We ran r2SCAN on the Σ25 (710)[001] symmetric tilt grain boundary in β-Sn (remark: this method missed its lab check; r2SCAN puts another bulk phase lower; may depend on the cell's size; the boundary is a wide layer) and found that its grain-boundary free volume per unit area is -0.08 Å.